Computed values

* ErH2 on GaN(0001): r2SCAN with HSE06 band edges (remark: this method failed its lab check; 4f levels left out) Schottky barrier Φ_n 0.83 eV, Schottky barrier Φ_p 2.32 eV
* rock-salt ThP(100)/cubic HfPdSn(100) junction: r2SCAN+rVV10 (remark: this method failed a lab check: work of separation) work of separation W_sep 1.66 J/m²